Simulation summary

We ran rVV10 on trigonal Ga$_2$K$_2$S$_3$Te (#156) (P = 1 GPa) (remark: without LO-TO splitting) and found that its ω$_{max}$(Γ) is 272 cm^-1.